Calculated properties

[r²SCAN] ZrVGe [I4/mmm]: rms thermal displacement of Zr atoms parallel to c at 298 K = 0.061 Å, rms thermal displacement of Zr atoms normal to the c axis at 298 K = 0.062 Å, rms thermal displacement of V atoms parallel to c at 298 K = 0.058 Å, rms thermal displacement of V atoms normal to the c axis at 298 K = 0.076 Å, rms thermal displacement of Ge atoms parallel to c at 298 K = 0.064 Å, rms thermal displacement of Ge atoms normal to the c axis at 298 K = 0.064 Å
[HSE06 + SOC] CrO3 [#40], CB electrons (remark: The electrons are so heavy that they may hop rather than move in bands, which the calculation assumes): S at carrier concentration 1e+18 cm⁻³ and T = 900 K = -865 μV K⁻¹, S at carrier concentration 1e+19 cm⁻³ and T = 900 K = -666 μV K⁻¹, S at carrier concentration 1e+20 cm⁻³ and T = 900 K = -468 μV K⁻¹, S at carrier concentration 1e+21 cm⁻³ and T = 900 K = -268 μV K⁻¹
[r²SCAN] Cu2HgO4 [I41/a]: mean CLTE (100 K) = 5.3 ppm/K, mean CLTE (200 K) = 7.9 ppm/K, mean CLTE (300 K) = 9.3 ppm/K, mean CLTE (400 K) = 10.0 ppm/K, mean CLTE (500 K) = 10.4 ppm/K, mean CLTE (700 K) = 10.8 ppm/K
[r²SCAN] DyNiBi [#216], at 600 K: cutoff frequency for 50% of the phonon heat transport in 100 nm grains = 73 cm^-1, cutoff frequency for 90% of the phonon heat transport in 100 nm grains = 120 cm^-1
[r2SCAN+U and HSE06] Li2CoW2O8 [#2]: optical dielectric constant = 4.21, ε_ion = 9.77, refr. index = 2.05, optical birefringence = 0.113, below-bandgap Fresnel reflectance = 0.119, electronic part of the polarisability (α_el) = 16.8 Å³ per formula unit
[r²SCAN] Mg2GaVO6 [#146], at 600 K: cutoff frequency for 50% of the phonon heat transport in 100 nm grains = 84 cm^-1, cutoff frequency for 90% of the phonon heat transport in 100 nm grains = 360 cm^-1
[r2SCAN + SOC] rhombohedral Sb2Te3, CB electrons (remark: The undoped crystal's own electrons and holes change the coefficient by 10 μV/K or more up to 10¹⁸ per cm³ at 300 K, up to 10¹⁹ at 600 K and up to 10²⁰ at 900 K, and the second set's often at heavier doping and lower temperature too. Those values, of which some even have their sign reversed, hang on the gap, and on giving electrons and holes the same relaxation time. r2SCAN usually makes a gap too narrow. HSE06 gives these bands a gap of 0.05 eV): (S²σ/τ)_max at T = 300 K subject to abs(S) ≥ 100 μV/K = 5.4 ×10¹⁰ W/(m K² s), (S²σ/τ)_max at T = 600 K subject to abs(S) ≥ 100 μV/K = 17 ×10¹⁰ W/(m K² s)
[r2SCAN+U] YTiSi2O7 [C2], at 600 K: κ_ph ∥ a = 4.4 W/m·K, κ_ph ∥ b = 3.0 W/m·K, phonon thermal conductivity parallel to c = 3.9 W/m·K